Calculated properties

MACE-MPA-0 (machine-learned potential) gives Sc2Cu6Ge (space group C2/m, #12) (+1.5% strain applied along the [100] axis) a volume of 14.9 Å³/atom.

MACE-MPA-0 (machine-learned potential) predicts that CuIn2SbSe2 (space group I-4m2, #119) has a shear modulus (Hill average) of 17.64 GPa, a Young's modulus (Hill average) of 46.93 GPa, an elastic constant C11 of 76.10 GPa, an elastic constant C12 of 27.23 GPa, an elastic constant C13 of 38.76 GPa and an elastic constant C33 of 54.93 GPa.

rev-vdW-DF2 gives Li2InNiF8 (space group Cmmm, #65) a formation energy of -2.45 eV/atom.

PET-OMAD-S (machine-learned potential) predicts that Ti8CdCu3 (space group C2/m, #12) (+2.4% strain applied along the [001] axis) has a volume of 15.6 Å³/atom.